First-principles data

A surface O atom (bonded to H and Si, and to Mg of the adsorbate; donating an H bond to Cl; level with the adsorbate-free surface's top heavy atom; one of 2 alike) beside the adsorbed product of the step Mg-O-H* + HfCl4 → Mg-O-HfCl3* + HCl (earlier: MgCp2 binds at O-H and loses Cp as CpH, then H2O replaces the grafted group's Cp with OH, releasing CpH) on silanol-terminated SiO2 (α-cristobalite, (101) face) with 4.9 single ≡Si–OH sites per nm² (coverage 0.61 per nm²) was studied in PBEsol ΔSCF on r2SCAN+rVV10 geometries (remark: its lab check passed, but had no case like this; the product may have lower forms), where its O 1s binding energy (referenced to the vacuum level of the adsorbate-free surface, calibrated to one measured line) equals 539.02 eV and its binding energy offset of the oxygen 1s photoemission peak from the substrate's own peak equals 1.08 eV.